First-principles data

We ran PET-OMat-S (machine-learned potential) on ZrWHf₂N₄ (zirconium tungsten hafnium nitride) in P3̄m1 (remark: without LO-TO splitting) and found that its highest zone-center phonon frequency is 479 cm⁻¹. We ran r2SCAN on Ga₂AsBi in P4̄m2 and found that its volume is 23 Å³ per atom.